Compound  Symmetry  Method  Bulk modulus [GPa]
Zn2Ga2O5  No. 160  DFT (PBEsol)  175